Simulation summary

| Formula | Symmetry | Functional | Theoretical density [g/cm³] | Signed distance to the hull of all other phases (positive above) [meV/atom] | Atomisation energy per atom [eV per atom] | D(E<sub>F</sub>) [per eV per atom] |
|---|---|---|---|---|---|---|
| orthorhombic intermetallic Au<sub>4</sub>Cd<sub>3</sub>Zn | Cmmm | DFT-r2SCAN | 13.72 | -2 | 2.52 | 0.24 |